Computed values

InGaTe5 (I-4), (100) surface plane, 4.0 Å thick film / PET-OMat-S (machine-learned potential) (remark: doubtful: the cell's symmetry or starting geometry may have kept it from a lower structure) / surface formation energy 0.18 J m-2
CoO8I2 (R-3), sheet, layer count 1 / rev-vdW-DF2 / mean NN distance 1.827 Å / thickness d from the bottommost to the topmost atom 6.497 Å / unit cell dimension a 5.119 Å